Relaxed structures from a DFT study of interstitial O near the interface of GeO2 on Ge(001)

They can include metastable forms and reference structures, such as a clean host or a free molecule. Learned potentials proposed many of the starting structures, and made any amorphous part.

A periodic cell (Ge124H6O64), relaxed in HSE06:
194
Lattice="11.3532 0 0 0 11.3532 0 0.4811 -0.3806 28.5721" pbc="T T T"
O 5.022 4.831 0.136
H 4.344 9.274 0.053
O 5.811 0.543 0.577
O 3.174 2.815 0.849
O 8.599 8.229 0.81
H 11.179 5.411 1.023
Ge 7.22 1.345 1.314
Ge 2.041 7.416 1.283
Ge 9.782 9.466 1.329
Ge 1.981 1.64 1.45
Ge 4.293 4.016 1.523
Ge 10.204 4.346 1.525
Ge 3.872 9.149 1.485
Ge 7.473 7.102 1.653
Ge 2.954 5.621 2.749
Ge 0.211 8.378 2.66
Ge 3.065 11.159 2.699
Ge 8.615 11.177 2.657
Ge 0.19 2.735 2.758
Ge 5.928 2.767 2.83
Ge 5.75 8.337 2.85
Ge 8.759 5.578 3.018
Ge 4.502 1.229 4.149
Ge 10.084 1.248 4.088
Ge 1.543 9.862 4.143
Ge 1.563 4.181 4.191
Ge 7.198 9.84 4.167
Ge 7.278 4.149 4.307
Ge 4.413 6.893 4.27
Ge 10.234 7.025 4.262
Ge 3.034 2.698 5.514
Ge 8.726 2.674 5.597
Ge 2.98 8.407 5.57
Ge 8.693 8.438 5.556
Ge 0.133 11.24 5.579
Ge 5.831 5.526 5.699
Ge 0.216 5.565 5.683
Ge 5.869 11.235 5.653
Ge 1.582 1.322 6.961
Ge 7.307 1.285 7.047
Ge 4.416 4.063 7.035
Ge 10.118 4.12 7.029
Ge 7.292 7.004 6.998
Ge 4.417 9.803 7.011
Ge 10.094 9.823 7.02
Ge 1.632 6.985 7.061
Ge 2.99 -0.105 8.382
Ge 0.196 2.72 8.443
Ge 5.867 2.688 8.445
Ge 3.029 5.514 8.443
Ge 8.688 5.565 8.407
Ge 0.164 8.391 8.428
Ge 5.862 8.397 8.424
Ge 8.72 11.234 8.467
Ge 4.399 1.292 9.831
Ge 7.281 4.146 9.823
Ge 4.471 6.926 9.823
Ge 10.102 6.965 9.848
Ge 1.594 9.826 9.809
Ge 10.142 1.302 9.882
Ge 1.593 4.136 9.892
Ge 7.285 9.813 9.854
Ge 5.834 -0.109 11.216
Ge 3.015 8.361 11.162
Ge 0.209 -0.145 11.278
Ge 3.032 2.717 11.301
Ge 8.717 2.773 11.25
Ge 5.873 5.521 11.271
Ge 11.514 5.569 11.292
Ge 8.696 8.38 11.279
Ge 4.624 9.57 12.533
Ge 7.202 1.389 12.579
Ge 1.618 1.271 12.713
Ge 10.135 4.137 12.747
Ge 4.426 4.164 12.728
Ge 7.347 6.871 12.684
Ge 1.596 7.032 12.652
Ge 10.132 9.806 12.686
Ge 8.62 -0.045 13.887
O 3.814 10.187 13.978
Ge 5.836 2.733 14.139
Ge 11.573 2.677 14.105
Ge 2.968 5.613 14.083
Ge 5.9 8.224 14.076
Ge 8.739 5.564 14.168
Ge 0.248 8.439 14.153
Ge 2.764 0.131 14.572
Ge 7.256 9.848 15.266
Ge 10.02 1.264 15.386
Ge 1.616 4.151 15.503
Ge 7.226 4.2 15.556
Ge 10.177 7.006 15.569
Ge 4.264 7.075 15.582
Ge 4.503 1.402 15.754
Ge 1.418 9.862 15.858
Ge 9.074 8.952 16.584
Ge 8.903 2.92 16.776
Ge 10.737 10.783 16.799
Ge 5.986 -0.219 16.862
Ge 11.328 5.293 16.897
Ge 5.621 5.532 16.878
Ge 3.34 3.164 16.984
O 10.073 4.118 17.29
Ge 2.92 8.457 17.27
O 4.446 4.41 17.597
H 6.955 0.57 17.744
H 0.574 5.629 18.244
O 6.434 6.46 18.154
O 8.357 8.813 18.208
O 8.416 2.191 18.317
O 10.679 0.156 18.424
O 2.519 2.536 18.416
Ge 4.688 9.746 18.386
O 2.072 7.467 18.553
O 3.967 -0.255 19.266
O 10.657 7.51 19.316
O 6.718 3.914 19.576
O 5.5 8.742 19.603
Ge 6.355 7.228 19.722
Ge 9.173 8.387 19.685
O 1.057 9.747 19.681
Ge 8.219 3.026 19.823
Ge 0.935 8.011 19.778
Ge 11.027 10.782 19.958
Ge 2.587 2.97 20.1
O 9.615 3.99 20.19
O 3.83 4.151 20.362
O 1.095 3.753 20.499
O 7.94 7.45 20.459
O 9.692 9.81 20.561
Ge 5.493 4.425 20.729
Ge 3.962 0.239 20.924
O 5.602 6.153 20.889
O 11.489 0.701 21.011
O 2.836 1.55 21.069
O 8.011 1.915 21.148
Ge 10.93 3.891 21.326
O 5.569 0.748 21.36
O 1.212 7.578 21.444
O 3.518 10.231 21.903
Ge 6.564 1.944 22.126
O 10.874 5.424 22.105
O 5.907 3.565 22.194
O 10.671 2.74 22.6
O 5.685 8.41 22.59
Ge 11.24 1.1 22.686
Ge 0.415 6.737 22.764
Ge 4.43 9.499 23.187
O 10.084 -0.014 23.297
O 3.417 2.864 23.631
O 10.445 7.554 23.614
O 1.297 1.014 23.706
O 7.701 6.42 23.701
O 6.972 1.544 23.753
O 1.711 6.276 23.843
Ge 6.114 7.17 23.771
H 3.929 3.584 24.012
O 4.668 6.145 23.953
O 3.243 8.626 24.116
O 5.043 10.82 24.148
Ge 3.183 6.936 24.535
Ge 2.117 2.26 24.61
Ge 9.234 6.72 24.595
O 7.921 10.382 24.632
Ge 6.561 0.119 24.655
Ge 9.521 -0.279 24.931
O 1.007 3.566 24.907
O 10.039 5.253 25.109
O 6.028 8.211 25.181
O 10.445 9.783 25.624
H 9.498 0.979 25.774
O 2.817 1.541 26.036
Ge 11.231 4.318 25.981
O 8.723 7.617 26.017
O 6.405 0.673 26.303
O 3.07 6.678 26.26
Ge 7.091 8.002 26.529
O 1.681 10.244 26.458
O 10.38 3.013 26.788
O 0.499 7.762 26.938
Ge 11.543 9.467 26.91
Ge 2.663 0.171 27.082
O 0.826 5.129 27.213
O 6.407 6.6 27.295
Ge 1.744 6.623 27.425
O 6.893 9.446 27.487
O 4.193 10.775 27.474
Ge 5.932 10.927 27.558
O 8.121 4.329 27.676
Ge 9.367 3.212 28.213
Ge 6.961 5.402 28.442
O 1.795 0.661 28.513
O 8.63 1.643 28.541
O 10.859 9.918 28.456

A periodic cell (Ge124H6O64, charge -1, net moment 1 μB), relaxed in HSE06:
194
Lattice="11.3532 0 0 0 11.3532 0 0.4811 -0.3806 28.5721" pbc="T T T"
H 4.288 9.277 0.034
O 4.985 4.821 0.109
O 5.789 0.554 0.569
O 3.134 2.816 0.824
O 8.55 8.227 0.787
H 11.135 5.422 1.011
Ge 7.2 1.352 1.309
Ge 2.01 7.41 1.283
Ge 9.739 9.458 1.309
Ge 1.937 1.642 1.423
Ge 4.255 4.012 1.503
Ge 10.166 4.353 1.516
Ge 3.829 9.151 1.47
Ge 7.431 7.101 1.644
Ge 0.167 8.374 2.638
Ge 8.581 11.173 2.642
Ge 0.151 2.734 2.738
Ge 2.92 5.614 2.738
Ge 3.012 11.161 2.677
Ge 5.89 2.771 2.811
Ge 5.706 8.339 2.835
Ge 8.716 5.58 3.007
Ge 4.452 1.236 4.118
Ge 10.043 1.249 4.072
Ge 7.154 9.845 4.15
Ge 1.487 9.863 4.12
Ge 1.522 4.179 4.174
Ge 10.189 7.03 4.244
Ge 7.229 4.156 4.294
Ge 4.368 6.896 4.258
Ge 2.992 2.698 5.497
Ge 2.924 8.411 5.548
Ge 8.646 8.44 5.538
Ge 8.678 2.677 5.575
Ge 5.808 11.242 5.622
Ge 11.436 11.237 5.566
Ge 5.784 5.531 5.689
Ge 0.169 5.566 5.657
Ge 1.539 1.317 6.938
Ge 7.238 1.299 7.013
Ge 4.365 4.07 7.024
Ge 10.07 4.128 7.003
Ge 1.574 6.988 7.038
Ge 7.243 7.015 6.982
Ge 4.359 9.812 6.981
Ge 10.033 9.828 7.01
Ge 2.943 -0.105 8.369
Ge 0.148 2.719 8.4
Ge 5.82 2.702 8.439
Ge 2.975 5.527 8.423
Ge 8.64 5.573 8.384
Ge 5.803 8.413 8.394
Ge 11.461 8.389 8.412
Ge 8.621 11.236 8.43
Ge 4.364 1.286 9.818
Ge 10.053 1.312 9.802
Ge 7.236 4.172 9.819
Ge 4.423 6.945 9.796
Ge 10.037 6.97 9.839
Ge 1.551 9.812 9.789
Ge 1.544 4.129 9.853
Ge 7.197 9.825 9.85
Ge 8.664 2.77 11.219
Ge 11.471 5.561 11.248
Ge 2.972 8.344 11.164
Ge 11.429 11.191 11.164
Ge 5.755 -0.119 11.255
Ge 2.987 2.716 11.26
Ge 5.814 5.551 11.258
Ge 8.618 8.401 11.257
Ge 1.504 1.228 12.545
Ge 7.145 1.418 12.583
Ge 1.496 7.045 12.626
Ge 4.366 9.718 12.626
Ge 4.401 4.157 12.705
Ge 10.077 4.153 12.704
Ge 7.21 6.973 12.696
Ge 10.099 9.773 12.656
Ge 8.63 -0.007 13.836
Ge 11.575 2.673 14.017
Ge 2.935 5.63 14.018
Ge 2.853 11.099 13.952
Ge 8.689 5.634 14.12
Ge 5.783 8.386 14.142
Ge 5.784 2.737 14.162
Ge 0.378 8.61 14.163
O 4.012 0.964 14.661
Ge 10.097 1.245 15.335
Ge 7.345 9.909 15.301
Ge 1.672 4.084 15.421
Ge 10.29 7.01 15.396
Ge 7.265 4.195 15.528
Ge 4.255 7.016 15.591
Ge 2.08 10.422 16.247
Ge 3.986 0.803 16.485
Ge 9.263 8.933 16.495
Ge 8.989 2.928 16.728
Ge 11.009 10.791 16.71
Ge 11.391 5.291 16.766
Ge 5.64 5.465 16.888
Ge 6.139 11.076 17.04
Ge 3.289 3.095 17.052
O 10.117 4.164 17.26
Ge 3.107 8.434 17.345
O 4.512 4.275 17.574
H 7.017 0.6 17.924
H 0.661 5.736 18.074
O 8.511 8.808 18.118
O 6.321 6.455 18.21
O 8.498 2.207 18.28
O 10.737 0.139 18.35
O 2.28 2.867 18.507
Ge 4.928 9.598 18.495
O 2.189 7.52 18.639
O 10.779 7.527 19.297
O 4.09 10.987 19.276
O 6.854 3.93 19.626
Ge 9.274 8.376 19.614
Ge 8.343 3.004 19.804
Ge 6.463 7.146 19.804
Ge 1.019 8.065 19.818
O 5.669 8.691 19.818
O 1.116 9.806 19.756
Ge 11.047 10.819 19.911
Ge 2.631 3.041 20.193
O 9.777 3.917 20.165
O 3.97 4.129 20.388
O 8.108 7.355 20.387
O 9.727 9.817 20.505
Ge 5.623 4.377 20.796
Ge 4.036 0.202 20.904
O 1.267 3.814 20.925
O 11.421 0.777 20.968
O 2.913 1.516 20.98
O 5.781 6.093 21.034
O 8.105 1.86 21.104
O 5.645 0.685 21.369
Ge 10.967 3.904 21.433
O 1.227 7.595 21.491
O 3.54 10.237 21.92
Ge 6.678 1.863 22.108
O 6.01 3.472 22.236
O 10.808 5.456 22.163
O 5.696 8.395 22.614
Ge 11.191 1.101 22.662
O 10.592 2.735 22.668
Ge 0.402 6.756 22.79
Ge 4.442 9.487 23.197
O 10.077 -0.061 23.269
O 3.4 2.849 23.6
O 1.274 1.009 23.652
O 7.098 1.446 23.73
O 7.702 6.408 23.729
O 10.442 7.579 23.652
Ge 6.109 7.146 23.786
O 1.692 6.277 23.873
H 3.914 3.56 23.993
O 4.658 6.128 23.968
O 3.246 8.617 24.119
O 5.065 10.804 24.159
Ge 3.176 6.93 24.547
Ge 2.094 2.242 24.57
Ge 9.235 6.725 24.617
Ge 6.599 0.067 24.657
O 7.944 10.309 24.665
Ge 9.54 -0.321 24.912
O 0.994 3.549 24.894
O 10.04 5.258 25.129
O 6.019 8.197 25.192
O 10.494 9.759 25.591
H 9.519 0.942 25.747
O 2.793 1.502 25.985
Ge 11.23 4.303 25.98
O 8.718 7.618 26.041
O 6.432 0.657 26.291
O 3.067 6.683 26.273
Ge 7.081 7.997 26.541
O 1.704 10.182 26.485
O 10.363 3.006 26.78
Ge 11.543 9.435 26.912
O 0.475 7.726 26.952
Ge 2.65 0.158 27.064
O 0.846 5.096 27.207
O 6.389 6.59 27.289
Ge 1.74 6.603 27.435
O 6.874 9.439 27.499
O 4.191 10.793 27.456
Ge 5.928 10.93 27.553
O 8.088 4.316 27.66
Ge 9.343 3.21 28.202
Ge 6.931 5.388 28.437
O 10.821 9.907 28.432
O 1.763 0.674 28.473
O 8.612 1.639 28.529

A periodic cell (Ge124H6O64, charge -2), relaxed in HSE06:
194
Lattice="11.3532 0 0 0 11.3532 0 0.4811 -0.3806 28.5721" pbc="T T T"
O 5.004 4.84 0.117
H 4.316 9.302 0.063
O 5.802 0.55 0.57
O 3.155 2.829 0.817
O 8.575 8.239 0.792
H 11.148 5.427 1.01
Ge 7.205 1.357 1.325
Ge 2.026 7.435 1.302
Ge 9.759 9.474 1.324
Ge 1.968 1.657 1.445
Ge 4.271 4.026 1.509
Ge 10.185 4.367 1.545
Ge 3.853 9.176 1.5
Ge 7.453 7.122 1.662
Ge 2.939 5.627 2.749
Ge 0.184 8.394 2.664
Ge 3.041 11.186 2.715
Ge 8.599 11.186 2.659
Ge 0.18 2.75 2.762
Ge 5.902 2.784 2.826
Ge 5.731 8.358 2.86
Ge 8.736 5.602 3.031
Ge 10.07 1.26 4.086
Ge 1.51 9.883 4.145
Ge 4.483 1.256 4.165
Ge 1.547 4.199 4.201
Ge 7.182 9.859 4.181
Ge 7.247 4.168 4.308
Ge 4.392 6.902 4.271
Ge 10.211 7.048 4.279
Ge 3.017 2.726 5.534
Ge 8.703 2.689 5.581
Ge 2.955 8.424 5.558
Ge 8.671 8.46 5.58
Ge 0.102 11.252 5.595
Ge 5.81 5.546 5.714
Ge 0.197 5.586 5.695
Ge 5.849 11.256 5.668
Ge 1.565 1.331 6.963
Ge 10.08 4.136 7.019
Ge 7.268 7.027 7.02
Ge 4.395 9.803 7.005
Ge 7.301 1.311 7.05
Ge 4.39 4.102 7.065
Ge 1.603 7.029 7.065
Ge 10.059 9.847 7.059
Ge 0.147 2.72 8.415
Ge 5.873 2.723 8.443
Ge 8.656 5.571 8.419
Ge 5.827 8.41 8.45
Ge 2.959 11.227 8.374
Ge 8.684 -0.087 8.51
Ge 3.016 5.6 8.458
Ge 0.149 8.426 8.463
Ge 4.405 1.276 9.767
Ge 1.55 4.167 9.806
Ge 10.168 1.289 9.914
Ge 7.215 4.217 9.866
Ge 4.482 6.95 9.907
Ge 10.067 6.982 9.859
Ge 7.231 9.835 9.895
Ge 1.546 9.882 9.871
Ge 3.009 2.727 11.12
Ge 8.7 2.794 11.186
Ge 3.014 8.435 11.208
Ge 5.756 -0.106 11.28
Ge 11.495 5.56 11.271
Ge 8.657 8.396 11.303
Ge 0.33 0.014 11.415
Ge 5.706 5.417 11.41
Ge 7.235 1.392 12.544
Ge 7.192 6.937 12.645
Ge 1.593 7.023 12.616
Ge 10.166 9.837 12.614
Ge 10.06 4.165 12.716
Ge 4.372 9.798 12.752
Ge 1.909 1.54 12.979
Ge 4.159 3.853 12.989
Ge 8.622 -0.073 13.845
O 3.075 2.659 13.99
Ge 11.487 2.729 14.108
Ge 8.656 5.636 14.107
Ge 2.931 5.652 14.114
Ge 5.801 8.348 14.108
Ge 11.553 8.377 14.083
Ge 5.954 2.691 14.168
Ge 3.028 11.152 14.318
Ge 10.006 1.246 15.345
Ge 7.291 9.861 15.291
Ge 1.6 4.136 15.501
Ge 10.166 6.953 15.526
Ge 4.539 1.268 15.63
Ge 7.295 4.193 15.554
Ge 4.276 7.05 15.608
Ge 1.54 9.717 15.705
Ge 9.163 8.945 16.51
Ge 10.886 10.766 16.668
Ge 8.952 2.899 16.786
Ge 6.043 -0.217 16.908
Ge 3.324 3.038 16.89
Ge 11.335 5.276 16.898
Ge 5.631 5.454 16.854
Ge 2.945 8.401 17.279
O 10.111 4.076 17.365
O 4.497 4.25 17.503
H 7.001 0.493 17.866
O 8.433 8.783 18.137
O 6.397 6.38 18.184
O 10.854 0.138 18.313
O 8.466 2.159 18.337
H 0.463 5.744 18.253
O 2.564 2.462 18.403
Ge 4.716 9.717 18.362
O 2.117 7.435 18.609
O 3.976 11.056 19.273
O 10.687 7.502 19.405
O 6.734 3.874 19.579
Ge 9.198 8.408 19.643
O 5.483 8.699 19.614
Ge 6.366 7.206 19.716
O 1.111 9.727 19.735
Ge 8.248 3.011 19.821
Ge 0.977 7.993 19.811
Ge 11.085 10.788 19.871
Ge 2.625 2.96 20.053
O 9.614 4.007 20.227
O 3.844 4.177 20.323
O 7.955 7.491 20.432
O 1.126 3.73 20.481
O 9.699 9.878 20.46
Ge 5.509 4.411 20.714
Ge 3.986 0.223 20.911
O 11.518 0.711 20.948
O 5.676 6.129 20.934
O 2.909 1.575 21.075
O 8.035 1.908 21.159
Ge 10.965 3.876 21.31
O 5.603 0.683 21.385
O 1.263 7.556 21.483
O 3.512 10.249 21.931
Ge 6.575 1.922 22.111
O 10.927 5.381 22.145
O 5.882 3.524 22.179
Ge 11.271 1.073 22.627
O 10.698 2.71 22.575
O 5.684 8.412 22.591
Ge 0.443 6.719 22.78
O 10.129 -0.057 23.247
Ge 4.436 9.505 23.193
O 3.404 2.886 23.64
O 10.457 7.535 23.613
O 1.316 0.998 23.673
O 7.709 6.416 23.701
O 6.981 1.547 23.751
Ge 6.12 7.168 23.762
O 1.718 6.273 23.893
H 3.908 3.603 24.037
O 4.676 6.145 23.969
O 3.256 8.628 24.13
O 5.061 10.809 24.172
Ge 2.103 2.25 24.596
Ge 9.242 6.715 24.596
Ge 3.196 6.942 24.561
O 7.948 10.389 24.607
Ge 6.581 0.12 24.651
Ge 9.555 -0.28 24.882
O 0.973 3.534 24.904
O 10.03 5.246 25.127
O 6.048 8.214 25.171
O 10.461 9.785 25.603
H 9.546 0.994 25.703
O 2.802 1.531 26.021
Ge 11.229 4.313 25.993
O 8.733 7.625 26.011
O 6.439 0.67 26.301
O 3.09 6.697 26.286
Ge 7.099 8.001 26.528
O 1.685 10.232 26.461
O 10.374 3.02 26.81
O 0.499 7.754 26.92
Ge 11.54 9.46 26.905
Ge 2.662 0.167 27.079
O 0.852 5.125 27.199
O 6.415 6.596 27.28
Ge 1.751 6.63 27.442
O 4.202 10.781 27.437
O 6.898 9.447 27.48
Ge 5.939 10.93 27.553
O 8.109 4.335 27.682
Ge 9.355 3.223 28.236
O 10.838 9.914 28.437
O 1.793 0.657 28.505
O 8.615 1.652 28.544
Ge 6.949 5.409 28.454

A periodic cell (Ge124H6O64, charge -2), relaxed in HSE06:
194
Lattice="11.3532 0 0 0 11.3532 0 0.4811 -0.3806 28.5721" pbc="T T T"
H 4.305 9.289 0.031
O 5.013 4.822 0.113
O 5.819 0.546 0.562
O 3.16 2.823 0.825
O 8.582 8.237 0.789
H 11.156 5.423 1
Ge 7.225 1.354 1.303
Ge 2.036 7.414 1.283
Ge 9.771 9.466 1.323
Ge 1.96 1.65 1.422
Ge 4.282 4.016 1.509
Ge 10.188 4.357 1.515
Ge 3.852 9.159 1.47
Ge 7.458 7.111 1.64
Ge 0.196 8.376 2.647
Ge 8.608 11.182 2.647
Ge 0.176 2.742 2.741
Ge 2.948 5.621 2.742
Ge 3.035 11.169 2.676
Ge 5.92 2.772 2.811
Ge 5.731 8.348 2.832
Ge 8.739 5.587 3.005
Ge 4.475 1.244 4.12
Ge 10.071 1.257 4.078
Ge 1.519 9.87 4.127
Ge 1.548 4.187 4.176
Ge 10.212 7.034 4.248
Ge 7.178 9.853 4.15
Ge 7.256 4.161 4.296
Ge 4.397 6.904 4.261
Ge 3.022 2.714 5.501
Ge 8.669 8.448 5.54
Ge 8.705 2.684 5.582
Ge 2.957 8.418 5.558
Ge 0.115 11.246 5.571
Ge 5.828 11.245 5.622
Ge 5.813 5.539 5.696
Ge 0.192 5.571 5.661
Ge 1.579 1.326 6.94
Ge 7.251 1.307 7.008
Ge 4.389 4.09 7.039
Ge 10.1 4.131 7.013
Ge 1.599 6.995 7.039
Ge 7.273 7.023 6.993
Ge 4.396 9.812 6.999
Ge 10.059 9.836 7.009
Ge 2.982 -0.094 8.376
Ge 8.635 -0.113 8.418
Ge 0.188 2.724 8.405
Ge 5.842 2.711 8.444
Ge 2.997 5.553 8.442
Ge 8.666 5.575 8.393
Ge 5.836 8.408 8.423
Ge 11.485 8.393 8.411
Ge 4.396 1.293 9.834
Ge 10.06 1.326 9.773
Ge 7.251 4.185 9.826
Ge 4.439 6.962 9.843
Ge 10.072 6.97 9.848
Ge 1.573 9.823 9.78
Ge 1.584 4.133 9.869
Ge 7.237 9.832 9.868
Ge 11.431 11.202 11.123
Ge 8.695 2.779 11.203
Ge 3.012 8.418 11.202
Ge 5.827 -0.081 11.268
Ge 3.038 2.736 11.287
Ge 5.799 5.512 11.288
Ge 11.499 5.554 11.264
Ge 8.647 8.384 11.276
Ge 1.479 1.253 12.487
Ge 7.186 1.482 12.603
Ge 1.611 6.986 12.615
Ge 10.09 4.155 12.72
Ge 7.201 6.964 12.689
Ge 4.405 9.815 12.674
Ge 10.13 9.794 12.651
Ge 4.512 4.051 12.811
Ge 8.634 -0.009 13.82
Ge 2.716 11.098 13.939
Ge 0.249 2.683 14.033
Ge 3.022 5.578 14.04
Ge 8.638 5.597 14.123
Ge 0.248 8.37 14.097
Ge 5.771 8.38 14.128
Ge 5.692 2.448 14.354
O 3.372 1.104 14.868
Ge 10.078 1.262 15.324
Ge 7.254 9.96 15.271
Ge 1.7 4.088 15.451
Ge 7.223 4.112 15.461
Ge 10.135 6.983 15.468
Ge 4.3 6.995 15.617
Ge 1.581 9.753 15.738
Ge 9.12 8.982 16.491
Ge 3.505 0.68 16.653
Ge 8.971 2.942 16.716
Ge 10.895 10.759 16.662
Ge 5.931 -0.092 16.834
Ge 11.372 5.29 16.756
Ge 5.705 5.434 16.884
Ge 3.305 3.116 17.146
O 10.14 4.128 17.276
Ge 3.027 8.42 17.294
O 4.528 4.333 17.636
H 6.904 0.618 17.786
H 0.617 5.776 18.061
O 8.425 8.793 18.129
O 6.489 6.37 18.199
O 10.913 0.131 18.304
O 8.534 2.179 18.276
Ge 4.907 9.66 18.376
O 2.209 3.117 18.581
O 2.167 7.49 18.637
O 10.746 7.57 19.305
O 4.13 11.006 19.282
O 6.842 3.863 19.627
Ge 9.245 8.432 19.609
Ge 6.468 7.164 19.747
O 5.539 8.626 19.686
Ge 8.351 2.969 19.795
Ge 1.012 8.04 19.818
O 1.151 9.778 19.855
Ge 11.108 10.828 19.887
O 9.773 3.901 20.194
Ge 2.616 3.105 20.252
O 8.066 7.47 20.433
O 9.718 9.901 20.439
O 3.972 4.16 20.513
Ge 5.651 4.389 20.804
Ge 4.044 0.224 20.896
O 11.431 0.801 20.948
O 2.913 1.53 20.937
O 5.829 6.105 21.008
O 8.117 1.827 21.101
O 1.269 3.794 21.104
O 5.635 0.703 21.428
Ge 10.935 3.88 21.485
O 1.221 7.507 21.475
O 3.532 10.28 21.938
Ge 6.7 1.88 22.115
O 10.754 5.424 22.238
O 6.074 3.504 22.255
Ge 11.197 1.081 22.648
O 5.692 8.418 22.59
O 10.535 2.691 22.7
Ge 0.389 6.728 22.796
Ge 4.442 9.508 23.189
O 10.133 -0.13 23.253
O 1.283 1.015 23.64
O 3.423 2.842 23.592
O 7.125 1.451 23.736
O 7.702 6.41 23.707
Ge 6.108 7.152 23.742
O 10.445 7.585 23.654
H 3.897 3.599 23.948
O 4.653 6.136 23.93
O 1.681 6.281 23.894
O 3.245 8.625 24.103
O 5.076 10.794 24.189
Ge 2.1 2.252 24.55
Ge 3.179 6.938 24.531
Ge 9.231 6.724 24.602
Ge 6.615 0.071 24.652
O 7.956 10.306 24.653
O 1.003 3.563 24.873
Ge 9.558 11.019 24.891
O 10.035 5.265 25.144
O 6.013 8.181 25.166
O 10.481 9.754 25.625
H 9.543 0.952 25.691
O 2.792 1.523 25.976
Ge 11.244 4.313 25.97
O 8.709 7.612 26.026
O 6.458 0.66 26.289
O 3.09 6.694 26.261
Ge 7.071 7.989 26.517
O 1.711 10.208 26.473
O 10.389 3.012 26.777
Ge 11.563 9.446 26.922
O 0.504 7.739 26.959
Ge 2.66 0.179 27.057
O 0.868 5.105 27.191
O 6.391 6.586 27.284
Ge 1.767 6.609 27.429
O 6.865 9.431 27.476
O 4.202 10.818 27.455
Ge 5.941 10.934 27.545
O 8.111 4.322 27.657
Ge 9.366 3.215 28.198
Ge 6.954 5.395 28.435
O 1.78 0.694 28.469
O 8.633 1.643 28.519
O 10.863 9.918 28.451
